Simulation summary

[DFT-r2SCAN] ScPd2Cu (P4/mmm): density of states N(E) averaged over approximately EF ± 0.4 eV = 0.361 states/eV per atom
[DFT-r2SCAN] YPd6Sb4 (P-6m2, No. 187), neutral missing Sb atom (6-fold site), supercell size: 33 atoms: density of states N(E) averaged over approximately EF ± 0.4 eV = 0.457 states/eV per atom
[DFT-r2SCAN] AgZn2MnS4 (I-42m, No. 121), Sb-for-S substitution, 1-in-16 replacement: density of states N(E) averaged over approximately EF ± 0.4 eV = 0.266 states/eV per atom, spin polarisation near the Fermi level = 76.80 %, M_tot per cell = 15.01 Bohr magnetons, maximum local spin moment = 4.015 Bohr magnetons
[MS-PBEl] MgPtGa3 (I4mm, No. 107), Li-for-Mg substitution, dopant: Li, 20%: density of states N(E) averaged over approximately EF ± 0.4 eV = 0.361 states/eV per atom